Simulation summary

r²SCAN gives C on Si's site next to Si on C's site in 4H-SiC (space group P63mc) (4H polytype, charge +1, Cs symmetry, atom: the defect's Si, with 1 C and 3 Si as neighbours) an on-site IFC along the stiffest principal axis (rest of the lattice fixed) of 28.9 eV/Å², a middle eigenvalue of the on-site force-constant matrix with all other atoms held fixed of 22.3 eV/Å² and an on-site force constant along the softest direction (all other atoms fixed) of 14.1 eV/Å².
r²SCAN gives Al on Y's site next to interstitial O in cubic Y2O3 (space group Ia-3) (charge -2, C1 symmetry, atom: the defect's Al, with 4 O as neighbours) an on-site IFC along the stiffest principal axis (rest of the lattice fixed) of 25.3 eV/Å², a middle eigenvalue of the on-site force-constant matrix with all other atoms held fixed of 24.7 eV/Å² and an on-site force constant along the softest direction (all other atoms fixed) of 23.0 eV/Å².
r²SCAN gives N on O's site next to Si on Al's site in theta-Al2O3 (space group C2/m) (charge 0, at a 4-fold site of O, Cs symmetry, atom: the defect's N, with 1 Si and 3 Al as neighbours) an on-site IFC along the stiffest principal axis (rest of the lattice fixed) of 42.4 eV/Å², a middle eigenvalue of the on-site force-constant matrix with all other atoms held fixed of 19.3 eV/Å² and an on-site force constant along the softest direction (all other atoms fixed) of 16.4 eV/Å².
r²SCAN gives interstitial H next to interstitial H in zinc-blende AlAs (space group F-43m) (charge 0, nearly D2d symmetry, atom: the other of the defect's two H, with 1 H as neighbours) an on-site IFC along the stiffest principal axis (rest of the lattice fixed) of 29.4 eV/Å², a middle eigenvalue of the on-site force-constant matrix with all other atoms held fixed of 1.60 eV/Å², an on-site force constant along the softest direction (all other atoms fixed) of 0.36 eV/Å² and a harmonic zero-point energy difference (H minus D) of 55 meV.
r²SCAN predicts that a C_i center in GaAs (charge 0, Cs but nearly C2v symmetry, atom: the defect's C, with 1 As and 2 Ga as neighbours) (remark: the ground state's spin is unsure) has an on-site IFC along the stiffest principal axis (rest of the lattice fixed) of 24.0 eV/Å², a middle eigenvalue of the on-site force-constant matrix with all other atoms held fixed of 20.8 eV/Å² and an on-site force constant along the softest direction (all other atoms fixed) of 2.57 eV/Å².
r²SCAN predicts that the Be_i–Mn_Ga complex in GaN (charge +2, Cs symmetry, atom: the defect's Be, with 3 N and 5 Ga as neighbours) has an on-site IFC along the stiffest principal axis (rest of the lattice fixed) of 20.1 eV/Å², a middle eigenvalue of the on-site force-constant matrix with all other atoms held fixed of 17.1 eV/Å² and an on-site force constant along the softest direction (all other atoms fixed) of 8.43 eV/Å².
r²SCAN gives Si on Al's site next to Y on Al's site in wurtzite AlN (space group P63mc) (charge 0, C1 symmetry, atom: the defect's Si, with 4 N as neighbours) an on-site IFC along the stiffest principal axis (rest of the lattice fixed) of 32.1 eV/Å², a middle eigenvalue of the on-site force-constant matrix with all other atoms held fixed of 26.5 eV/Å² and an on-site force constant along the softest direction (all other atoms fixed) of 18.4 eV/Å².
r²SCAN gives the W_Hf–Si_Hf complex in HfZrO4 (space group Pc) (polar orthorhombic phase, Hf and Zr in alternate (001) planes, charge +2, C1 symmetry, atom: the defect's Si, with 4 O as neighbours) an on-site IFC along the stiffest principal axis (rest of the lattice fixed) of 40.5 eV/Å², a middle eigenvalue of the on-site force-constant matrix with all other atoms held fixed of 37.5 eV/Å² and an on-site force constant along the softest direction (all other atoms fixed) of 27.1 eV/Å².